At the r2SCAN level, AuZn₆Ga [P1̄, No. 2] shows a mean Bader charge (Au) of -0.87 e, a mean Bader charge (Zn) of 0.15 e and a mean Bader charge (Ga) of -0.03 e.

At the r2SCAN+rVV10 level, C₁₀H₁₂O₃N₂ [P1, No. 1] shows a shear modulus of 7.7 GPa, a Young's modulus of 19.0 GPa, a Poisson ratio of 0.24, a density of 1.31 g/cm³, a hydrostatic bulk modulus of 10.8 GPa and a universal anisotropy index of 1.5.

At the r2SCAN level, Ni₂Ge [P2₁/m, No. 11] shows a unscreened plasma energy of free electrons of 3.63 eV, a least unscreened plasma energy over polarisations of 2.82 eV, a lowest plasmon of 18.85 eV, a plasmonic quality −ε1/ε2 at 633 nm of 0.32, a sunlight absorbed by an opaque piece of 39 % and a daylight through a 10 nm film of 26 %.

At the r2SCAN level, LaEu3Al8 [R3m] shows a mean Bader basin volume (La) of 23.7 Å³, a mean Bader basin volume (Eu) of 20.6 Å³ and a mean Bader basin volume (Al) of 22.0 Å³.

At the r2SCAN level, SrMoON₂ [P1, No. 1] shows a mean electron mass of 1.20 electron masses.

At the r2SCAN level, BaPdAg₂In₄ [R3̄m, No. 166] shows a width of hyperbolic range of 0.00 eV and a mean interband ε2 from 800 to 2500 nm of 28.

At the r2SCAN level, PdAg₂Au₈ [C2/m, No. 12] (remark: metallic, and in good metals electrons carry most of the heat) shows a bulk over shear modulus of 5.35, a longitudinal sound speed of 3.32 km/s, a transverse sound speed of 1.28 km/s, a mean sound speed of 1.46 km/s, a Debye temperature of 168 K and a minimum lattice thermal conductivity of 0.49 W/(m K).

At the r2SCAN level, TaFeB₃ [Cmcm, No. 63] shows a largest spin moment within a sphere of 1.70 μB.

At the r2SCAN level, CsRbOsF₆ [P312, No. 149] shows an electron density of states mass of 22 m_e, an effective density of conduction states at 300 K of 2.6e+21 per cm³, a distance to the next conduction band of its spin of 0.00 eV, a distance to the conduction bottom of the other spin of 2.15 eV, a hole density of states mass of 17 m_e and an effective density of valence states at 300 K of 1.7e+21 per cm³.

At the r2SCAN level, BaMg₉Au₂ [I4₁/amd, No. 141] shows a permittivity at 633 nm (ε1) of -16 and a permittivity at 633 nm (ε2) of 18.

At the r2SCAN level, MgZrNi [Cmcm, No. 63] shows an interband ε2 (0.5 eV) of 57, an interband ε2 (0.75 eV) of 47, an interband ε2 (1 eV) of 34, an interband ε2 (1.25 eV) of 31, an interband ε2 (1.5 eV) of 31 and an interband ε2 (2 eV) of 19.

At the r2SCAN level, Ga2SiO4F2 [Pnma] shows an electron mass (along b) of 0.40 m_e, an electron mass (along a) of 0.41 m_e and an electron mass (along c) of 0.42 m_e.

At the r2SCAN+rVV10 level, TlCuTeSe₃ [Cmcm, No. 63] shows a field gradient Vzz (Te) of -27.2 ×10²¹ V/m² and a field gradient's asymmetry (Te) of 0.08.

At the r2SCAN+SOC level, Cs₆PbCl₈ [R3̄, No. 148] shows a valence spin splitting of 0.00 meV, a valence spin splitting coefficient α of 0.00 eV Å, a conduction spin splitting of 0.00 meV and a conduction spin splitting coefficient α of 0.00 eV Å.

According to r2SCAN, Ni₂SnTe [P6̄m2, No. 187] has a wavelength (dip in reflectance) of 490 nm and a reflectance (dip in reflectance) of 43 %.

According to r2SCAN, TiNbSnC [P3̄m1, No. 164] has a mean Bader basin volume (Ti) of 10.0 Å³, a mean Bader basin volume (Nb) of 13.8 Å³, a mean Bader basin volume (Sn) of 25.0 Å³ and a mean Bader basin volume (C) of 12.8 Å³.